Simulation summary

We ran HSE06 on r2SCAN geometries on an O atom (bonded to 2 In and 2 Ga; 2.71 Å from the defect) at an O vacancy (charge 0; the missing O was bonded to 2 In, 1 Ga and 1 Zn; nearest metals Zn at 1.5 Å, Ga at 1.7 Å, In at 2.2 Å, In at 2.7 Å and In at 3.2 Å) in non-crystalline In–Ga–Zn oxide with [In]:[Ga]:[Zn] = 3:2:1 (remark: such values missed their lab check; a learned potential made the glass) and found that its quadrupole coupling C_Q of ¹⁷O is -2.02 MHz.
We ran HSE06 on r2SCAN geometries on an O atom (bonded to 4 Zn; to 1 Ga and 2 Zn without the defect; 3.64 Å from the defect) at interstitial H (charge -1; as a hydroxyl; nearest metals Ga at 2.4 Å, Ga at 2.5 Å, Zn at 2.8 Å, Ga at 2.8 Å and Zn at 3.3 Å) in Ga-Zn-O in the amorphous phase (Ga:Zn at. ratio 1:2) (remark: such values missed their lab check; a learned potential made the glass; it may ionize in a larger cell; metals trap two of the electrons, and in HSE06 such forms are almost never as stable as charge +1; includes a lasting rearrangement of the glass) and found that its quadrupole coupling C_Q of ¹⁷O is 2.96 MHz.
When an O atom (bonded to 3 In; 3.61 Å from the defect) at interstitial H (charge +1; as a hydroxyl; nearest metals In at 2.6 Å, Ga at 2.7 Å, In at 2.7 Å, In at 2.9 Å and In at 3.0 Å) in non-crystalline In–Ga–Zn oxide with [In]:[Ga]:[Zn] = 3:1:1 is calculated with HSE06 on r2SCAN geometries (remark: such values missed their lab check; a learned potential made the glass), the quadrupole coupling C_Q of ¹⁷O is 5.77 MHz.
When an O atom (bonded to 2 Ga and 2 Zn; 2.66 Å from the defect) at an O vacancy with one H 3.5 Å away (charge -1; as H on metal; the missing O was bonded to 1 In and 3 Zn; the metals nearest to the vacant site are In at 1.6 Å, In at 1.8 Å, Zn at 2.0 Å, Zn at 3.6 Å and In at 3.9 Å) in a-InGaZnO₄ (cooling rate 270 K/ps) is calculated with r²SCAN (remark: such values missed their lab check; a learned potential made the glass; metals trap two of the electrons, and in HSE06 such forms are almost never as stable as charge +1; includes a lasting rearrangement of the glass; the sign means little, as η is near 1), the quadrupole coupling C_Q of ¹⁷O is -2.58 MHz and the field-gradient asymmetry η is 0.96.
We ran LAK on r2SCAN geometries on an O atom (bonded to 2 In and 1 Zn at 1.89 to 2.12 Å) in In-Zn-O in the amorphous phase (In:Zn at. ratio 5:1) (pristine structure from quench run 4) (remark: such values missed their lab check; a learned potential made the glass) and found that its quadrupole coupling C_Q of ¹⁷O is 5.94 MHz.
When an O atom (bonded to 1 Ga and 2 Zn; 3.62 Å from the defect) at interstitial H (charge -1; as H on metal; nearest metals Zn at 1.7 Å, Zn at 1.8 Å, Zn at 2.3 Å, Zn at 2.4 Å and Zn at 2.7 Å) in Ga-Zn-O in the amorphous phase (Ga:Zn at. ratio 1:1) is calculated with r²SCAN (remark: such values missed their lab check; a learned potential made the glass; usually not the lowest form at this charge; includes a lasting rearrangement of the glass), the quadrupole coupling C_Q of ¹⁷O is 4.72 MHz and the field-gradient asymmetry η is 0.65.
We ran LAK on r2SCAN geometries on an O atom (bonded to 2 Ga and 1 Zn at 1.86 to 1.92 Å) in non-crystalline In–Ga–Zn oxide with [In]:[Ga]:[Zn] = 1:4:1 (pristine structure from quench run 6) (remark: such values missed their lab check; a learned potential made the glass) and found that its quadrupole coupling C_Q of ¹⁷O is 4.14 MHz.
When an O atom (bonded to 3 In; 3.74 Å from the defect) at interstitial H (charge +1; as a hydroxyl; nearest metals Zn at 2.5 Å, In at 2.8 Å, In at 2.9 Å, In at 2.9 Å and In at 3.0 Å) in non-crystalline In–Ga–Zn oxide with [In]:[Ga]:[Zn] = 10:1:1 is calculated with HSE06 on r2SCAN geometries (remark: such values missed their lab check; a learned potential made the glass), the quadrupole coupling C_Q of ¹⁷O is 6.07 MHz.
We ran HSE06 on r2SCAN geometries on an O atom (bonded to 2 In and 1 Zn; 2.88 Å from the defect) at an O vacancy holding two H (charge 0; as two H on metals; the missing O was bonded to 4 In; nearest metals In at 2.1 Å, In at 2.2 Å, In at 2.3 Å, In at 2.4 Å and Ga at 3.2 Å) in non-crystalline In–Ga–Zn oxide with [In]:[Ga]:[Zn] = 4:1:1 (remark: such values missed their lab check; a learned potential made the glass) and found that its quadrupole coupling C_Q of ¹⁷O is 4.15 MHz.
We ran r2SCAN with semicore states on an O atom (bonded to 1 In and 2 Zn at 1.87 to 2.22 Å) in non-crystalline In–Ga–Zn oxide with [In]:[Ga]:[Zn] = 1:3:6 (pristine structure from quench run 5) (remark: such values missed their lab check; a learned potential made the glass) and found that its quadrupole coupling C_Q of ¹⁷O is 1.85 MHz.
When an O atom (bonded to 3 In and 1 Zn; to 3 In without the defect; 2.72 Å from the defect) at an O vacancy with one H 2.5 Å away (charge -1; as H on metal; the missing O was bonded to 3 In; the metals nearest to the vacant site are In at 1.9 Å, In at 2.2 Å, In at 2.4 Å, In at 2.5 Å and Ga at 3.6 Å) in non-crystalline In–Ga–Zn oxide with [In]:[Ga]:[Zn] = 5:1:6 is calculated with HSE06 on r2SCAN geometries (remark: such values missed their lab check; a learned potential made the glass; it may ionize in a larger cell; metals trap two of the electrons, and in HSE06 such forms are almost never as stable as charge +1; includes a lasting rearrangement of the glass), the quadrupole coupling C_Q of ¹⁷O is 1.96 MHz.
We ran HSE06 on r2SCAN geometries on an O atom (bonded to 3 In and 1 Zn; to 2 In and 1 Zn without the defect; 3.62 Å from the defect) at interstitial H (charge -1; as a hydroxyl; nearest metals In at 2.6 Å, In at 2.7 Å, Ga at 2.7 Å, In at 2.8 Å and In at 3.0 Å) in non-crystalline In–Ga–Zn oxide with [In]:[Ga]:[Zn] = 2:1:2 (remark: such values missed their lab check; a learned potential made the glass; it may ionize in a larger cell; metals trap two of the electrons, and in HSE06 such forms are almost never as stable as charge +1; includes a lasting rearrangement of the glass) and found that its quadrupole coupling C_Q of ¹⁷O is -2.85 MHz.
We ran LAK on r2SCAN geometries on an O atom (bonded to 1 In and 2 Ga; 3.67 Å from the defect) at an O vacancy holding two H (charge +2; as one H on metal and a hydroxyl; the missing O was bonded to 3 Ga; nearest metals Ga at 1.9 Å, Ga at 2.2 Å, Ga at 2.3 Å, In at 3.5 Å and Ga at 3.7 Å) in amorphous In-Ga oxide (In:Ga = 1:5) (remark: such values missed their lab check; a learned potential made the glass) and found that its quadrupole coupling C_Q of ¹⁷O is 4.94 MHz.
We ran HSE06 on r2SCAN geometries on an O atom (bonded to 1 Ga and 3 Zn; 3.26 Å from the defect) at interstitial H (charge -1; as a hydroxyl; nearest metals Ga at 2.6 Å, In at 2.7 Å, In at 2.7 Å, Zn at 2.8 Å and Zn at 2.8 Å) in amorphous In-Ga-Zn oxide (In:Ga:Zn = 3:1:2) (remark: such values missed their lab check; a learned potential made the glass; metals trap two of the electrons, and in HSE06 such forms are almost never as stable as charge +1; includes a lasting rearrangement of the glass) and found that its quadrupole coupling C_Q of ¹⁷O is -3.40 MHz.
We ran r²SCAN on an O atom (bonded to 4 In; 3.65 Å from the defect) at an O vacancy (charge 0; the missing O was bonded to 3 In; nearest metals In at 1.9 Å, In at 2.0 Å, In at 2.3 Å, In at 2.5 Å and In at 3.4 Å) in In₂O₃ in the amorphous state (remark: such values missed their lab check; a learned potential made the glass; it may ionize in a larger cell; includes a lasting rearrangement of the glass; the sign means little, as η is near 1) and found that its quadrupole coupling C_Q of ¹⁷O is 1.87 MHz and its field-gradient asymmetry η is 0.92.
When an O atom (bonded to 3 In and 1 Zn; 3.13 Å from the defect) at an O vacancy with one H 3.3 Å away (charge -1; as H on metal; the missing O was bonded to 3 In and 1 Zn; the metals nearest to the vacant site are In at 1.8 Å, In at 1.9 Å, In at 2.0 Å, In at 3.4 Å and In at 3.5 Å) in amorphous In-Zn oxide (In:Zn = 2:1) is calculated with LAK on r2SCAN geometries (remark: such values missed their lab check; a learned potential made the glass; metals trap two of the electrons, and in HSE06 such forms are almost never as stable as charge +1; the sign means little, as η is near 1), the quadrupole coupling C_Q of ¹⁷O is 2.64 MHz.